Computed values

According to DFT (r2SCAN), the orthorhombic triiron boride(0 0 1) surface (#62) has an E_surf of 2.6 J/m2. According to r2SCAN+rVV10, In4N3 (I-4m2) has an enthalpy of formation of -0.1 eV/atom. According to DFT (r2SCAN), monoclinic Nb3Mg2Pb4SbO20 (#7) has a magnetic moment of 0.0 μB per atom. At the DFT (r2SCAN) level, monoclinic Zr4C3 (#12) shows an atomic volume of 15 Å3/atom. According to DFT (r2SCAN), the (111) surface of tetragonal SiS2 (I-42d) has an E_surf of 0.7 J/m2. At the hybrid DFT (HSE06) level, cubic MnCa6O8 (#225) shows a theoretical smallest direct gap of 3.92 eV, a volumetric mass density of 3.41 g/cc and a formation energy ΔE_cp relative to the most competing phases of 10 meV per atom. At the DFT (r2SCAN) level, the (102) surface of Y2WO6 (P212121) shows an E_surf of 1.1 J/m2. According to DFT (r2SCAN), the trigonal Ti3Hf7Sc6AsTe31(0001) surface (#156) has an E_surf of 0.1 J/m2.